cubic CsO4Cl, (001) in-plane biaxial strain of +0.8% by PW91 (remark: without LO-TO splitting) -> highest Γ-point phonon frequency 995 cm⁻¹
Hf3ZrO8 [P-42m], +2% uniaxial strain along [001] by DFT-LDA -> calculated band gap Eg 4.38 eV
half-Heusler TmNiSb by r2SCAN meta-GGA -> density of states N(E) averaged over approximately EF ± 0.2 eV 2.827 states/eV per atom, mean carrier speed at the Fermi energy 0.477 10⁵ m/s, spin polarisation near the Fermi level -93.22 %, maximum local spin moment 1.657 μB
Al2TaNbO8 [Cm] by PW91 -> effective mass of electrons 1.42 m_0